Within DFT-r2SCAN, a B-on-Ga substitution adjacent to a N self-interstitial (B(Ga)–N(i)) in gallium nitride (charge +3, Cs symmetry, local vibrational mode: the 4th highest of 13) is found to have an inclination to the c axis of the motion of the boron atom in the defect of 58 °.